Computed values

Task: estimate the DFT-r2SCAN result for LaMg₂SnSi in I4mm.
Answer: C11 107 GPa, C12 33.9 GPa, C13 41.6 GPa, C33 94.1 GPa, C44 27.1 GPa and C66 44.0 GPa

Q: What does r2SCAN+rVV10 give for C₂H₄N₃O₄PZn in Pca2₁?
A: The C11 is 51.2 GPa, the C12 is 24.5 GPa, the C13 is 28.2 GPa, the C22 is 86.7 GPa, the C23 is 24.9 GPa and the C33 is 36.8 GPa.